- SiTeS (P21/c), interstitial Co: r2SCAN+rVV10, against HSE06's band edges defect's donor level, below the conduction-band bottom 1.51 eV, defect's acceptor level, above the valence-band top 1.87 eV, defect's deepest level, from the nearer band edge 1.16 eV
- baddeleyite-type TaON, Ni in an interstitial position: r2SCAN, against HSE06's band edges defect's donor level, below the conduction-band bottom 1.15 eV, defect's deepest level, from the nearer band edge 1.54 eV
- CaTa4O11 (P6322), V on Ta's site: r2SCAN, against HSE06's band edges defect's donor level, below the conduction-band bottom 3.79 eV, defect's acceptor level, above the valence-band top 2.70 eV, defect's deepest level, from the nearer band edge 2.41 eV
- BaSn₂S₃ (P2₁/m, No. 11), Na in an interstitial position: r2SCAN+rVV10, against HSE06's band edges defect's donor level, below the conduction-band bottom 0.29 eV, defect's acceptor level, above the valence-band top 1.59 eV, defect's deepest level, from the nearer band edge 0.29 eV
- ZnIn4P4S (R3m), Pd on In's site: r2SCAN+rVV10, against HSE06's band edges defect's donor level, below the conduction-band bottom 1.26 eV, defect's acceptor level, above the valence-band top 0.71 eV, defect's deepest level, from the nearer band edge 0.66 eV
- Ge4SeS3 (P-1), Cl on Se's site: r2SCAN+rVV10, against HSE06's band edges defect's donor level, below the conduction-band bottom 0.28 eV, defect's acceptor level, above the valence-band top 1.35 eV, defect's deepest level, from the nearer band edge 0.28 eV
- Ho₃ScO₆ (R3̄, No. 148), H in an interstitial position: r2SCAN, against HSE06's band edges (remark: 4f levels left out) defect's donor level, below the conduction-band bottom 2.44 eV, defect's deepest level, from the nearer band edge 2.44 eV, defect's acceptor level, above the valence-band top 3.65 eV, formation energy of interstitial H⁺ at the valence-band top -1.79 eV
- monoclinic AlNbO₄, Cu substitutional on Al: r2SCAN, against HSE06's band edges defect's donor level, below the conduction-band bottom 4.09 eV, defect's acceptor level, above the valence-band top 2.76 eV, defect's deepest level, from the nearer band edge 2.36 eV